{"formula": "monoclinic ZrO2", "sg": "P21/c", "case": "threefold O site", "xc": "DFT (PBEsol)", "interatomic distance between O and the closest other O atom [Å]": 2.54, "spring constant for stretching between oxygen and the closest other oxygen atom [eV/Å²]": 4.3, "O–O distance to the 2nd nearest O neighbor [Å]": 2.58, "O–O bond-stretching force constant k (2nd closest O atom) [eV/Å²]": 4.3}